When a (11-20)-oriented Ge4S2Se3Sn surface (No. 160) (7.8 Å thick film) is calculated with DFT (PBEsol), the mean NN distance is 2.518 Å, the vertical distance between the film's topmost and bottommost nuclei is 6.147 Å and the shortest interatomic distance is 2.412 Å.
We ran DFT (r2SCAN) on a (110)-oriented CuIn2La surface (No. 63) (8.3 Å thick film) and found that its mean NN distance is 2.780 Å, its vertical distance between the film's topmost and bottommost nuclei is 6.832 Å and its shortest interatomic distance is 2.642 Å.
We ran hybrid DFT (HSE06) on a (010)-oriented Al2As3Ga3Sb2 surface (No. 8) (6.2 Å thick film) and found that its mean NN distance is 2.489 Å, its vertical distance between the film's topmost and bottommost nuclei is 4.868 Å and its shortest interatomic distance is 2.429 Å.
When a 2D form of SSe7Sn3V (No. 8) (N = 2 layers) is calculated with rVV10, the mean NN distance is 2.624 Å, the height difference Δz between the highest and lowest atoms is 9.743 Å and the average interlayer spacing is 6.031 Å.